DFT results

Calculations on a Se atom occupying a Cl lattice site in Cs2PtCl6 [Fm-3m] (on 1 of 24 sublattice sites) with DFT (LDA) yield a total magnetic moment per cell of 1 μ_B and a maximum atom-resolved spin moment of 0.818 μ_B.
Calculations on S substituting for I in CdHgBr2I2 [P-4m2] (1 in 8) with PBE+D3(BJ) yield a total magnetic moment per cell of 0.993 μ_B and a maximum atom-resolved spin moment of 0.440 μ_B.
With PBE0, we obtain for a neutral Se-on-Pb antisite in rock-salt PbSe [Fm-3m] (32-atom cell) (remark: doubtful) a total magnetic moment per cell of 2 μ_B.
Calculations on an Al atom occupying a Si lattice site (site 4 of 5) in ordered Ge0.5Si2.5N4 [Pm] (dopant: Al, 20%) with DFT-PBEsol (remark: doubtful) yield a total magnetic moment per cell of 0.321 μ_B and a maximum atom-resolved spin moment of 0.090 μ_B.
With DFT-PBEsol, we obtain for a neutral vacant Zn site in ZnO [Imm2] (32-atom simulation cell, -4.5% equibiaxial strain parallel to (110)) (remark: doubtful: the moment doesn't fit the electron count, so bands are partly filled on this k-mesh) a total magnetic moment per cell of 0.863 μ_B and a maximum atom-resolved spin moment of 0.123 μ_B.
Calculations on a Si atom occupying a N lattice site (site 3 of 4) in ordered Ga0.75Al0.25N [Pm] (on 1 of 16 sublattice sites) with DFT-PBE (remark: doubtful: the moment doesn't fit the electron count, so bands are partly filled on this k-mesh) yield a total magnetic moment per cell of 0.860 μ_B and a maximum atom-resolved spin moment of 0.141 μ_B.
Calculations on Sb substituting for S in ZnCr2S4 [I41/amd] (1 in 16) with DFT-PBE yield a total magnetic moment per cell of 22.92 μ_B and a maximum atom-resolved spin moment of 2.719 μ_B.
With DFT-PBEsol, we obtain for a neutral vacant Bi site in α-BiFeO3 (simulation box of 30 atoms) a total magnetic moment per cell of 1 μ_B and a maximum atom-resolved spin moment of 3.660 μ_B.
With DFT-PBE, we obtain for a neutral vacant Si site in 3C-SiC [F-43m] (simulation box of 32 atoms) a total magnetic moment per cell of 2 μ_B and a maximum atom-resolved spin moment of 0.139 μ_B.
With PW91, we obtain for a neutral vacant Sn site in zincblende SnC (simulation box of 32 atoms) (remark: doubtful: the moment doesn't fit the electron count, so bands are partly filled on this k-mesh) a total magnetic moment per cell of 2.956 μ_B and a maximum atom-resolved spin moment of 0.218 μ_B.
Calculations on a neutral Sb-on-Al antisite defect (next to 4 Sb) in ordered Ga0.6Al0.4As0.4Sb0.6 [Cm] (simulation box of 30 atoms) with DFT-PBEsol (remark: doubtful) yield a total magnetic moment per cell of 0.214 μ_B and a maximum atom-resolved spin moment of 0.031 μ_B.
Calculations on a Ga atom occupying a Si lattice site in ordered Ge0.5Si0.5O2 [P21] (on 1 of 4 sublattice sites) with PBE+D3(BJ) yield a total magnetic moment per cell of 1 μ_B and a maximum atom-resolved spin moment of 0.126 μ_B.
With DFT-PBE, we obtain for Al substituting for Ge (site 1 of 2) in Sn3Ge3N8 [C2] (1 in 6) a total magnetic moment per cell of 1 μ_B and a maximum atom-resolved spin moment of 0.146 μ_B.
Calculations on a Se atom occupying an I lattice site in Sr2H3I [P-3m1] (on 1 of 4 sublattice sites) with RPBE (remark: doubtful: the moment doesn't fit the electron count, so bands are partly filled on this k-mesh) yield a total magnetic moment per cell of 0.541 μ_B and a maximum atom-resolved spin moment of 0.025 μ_B.
Calculations on a Sn atom occupying a Sb lattice site in MnSbSe2I [C2/m] (dopant: Sn, 16.7%) with DFT (r2SCAN) yield a total magnetic moment per cell of 29 μ_B and a maximum atom-resolved spin moment of 4.415 μ_B.
With optB88-vdW, we obtain for a neutral vacant Hf site in ordered Hf0.25Zr0.75O2 [P-4m2] (simulation box of 48 atoms) a total magnetic moment per cell of 4 μ_B and a maximum atom-resolved spin moment of 0.676 μ_B.